DFT results

1. LiLaO2 (R-3m): DFT (PBEsol) V/N 14.0 Å^3/atom
2. Li2 O6 Sn1 W1 (R3): PET-OMat-S+D3(BJ) (machine-learned potential) V/N 10.6 Å^3/atom